compound, space group, system, theory, remark, result
monoclinic CuGe₂Sb₂As, "Cm, #8", -, DFT-r2SCAN, -, a-axis length 7.237 angstrom; b-axis lattice constant 12.45 angstrom; cell parameter along the c axis 4.189 angstrom; D_calc 5.691 g cm⁻³; mean distance to the closest neighbouring atom 2.453 angstrom; average bond length from As to its 4 closest atoms 2.402 angstrom
trigonal Nb₃Sn₂S₅Se₅, "P3m1, #156", -, r²SCAN+D3(BJ), -, DOS near EF (about ±0.4 eV) 0.382 states/eV per atom
trigonal HfTi₄Se₁₀, "P-3m1, #164", on the lattice of HfZr4Se10, N12, -, DOS near EF (about ±0.4 eV) 0.573 states/eV per atom
rhombohedral Ta₃N₂, "R-3c, #167", -, rSCAN, -, DOS near EF (about ±0.2 eV) 0.431 states/eV per atom
CoPt5, P4/mmm, -, DFT-PBEsol, without LO-TO splitting, highest phonon wavenumber at q = 0 (without LO–TO splitting) 249 cm^-1
orthorhombic Hf₂CoP, "Amm2, #38", -, DFT-PBEsol, -, D_calc 11.87 g cm⁻³; mean distance to the closest neighbouring atom 2.470 angstrom; a-axis length 3.651 angstrom; b-axis lattice constant 3.546 angstrom; cell parameter along the c axis 9.661 angstrom; avg. 1NN shell distance (Hf site) 2.810 angstrom
BaYSe2F, P4/mmm, -, rev-vdW-DF2, -, cell volume per atom 27.4 Å³ per atom
tetragonal Al₄C₂SSe, "I-4, #82", -, DFT (LDA), -, cell volume per atom 15.4 Å³ per atom